amorphous InGaZnO4 of low density (5.53 g/cm³), O atom (bonded to 1 In, 2 Ga and 1 Zn; 3.44 Å from the defect) at interstitial H (charge -1; as a hydroxyl; nearest metals In at 2.5 Å, Ga at 2.6 Å, In at 2.8 Å, In at 2.8 Å and Zn at 2.9 Å) by HSE06 on r2SCAN geometries (remark: such values missed their lab check; a learned potential made the glass; it may ionize in a larger cell; metals trap two of the electrons, and in HSE06 such forms are almost never as stable as charge +1) => quadrupole coupling C_Q of ¹⁷O 3.77 MHz